1. pristine TiN(100) after an uptake of 8.4 H atoms nm⁻², recoil ejection of NH3 from the surface, NH3 with 1 N-Ti bond to the surface given a translational kick straight out along the normal, its N starting 0.65 Å under the highest atom, in a 0.71 nm² cell at 0 K: r2SCAN molecular dynamics (remark: not checked against measurements; may be off, as the trajectory didn't conserve energy well) estimated asymptotic outward kinetic energy of NH3 for an initial recoil energy of 1.492 eV 0.02 eV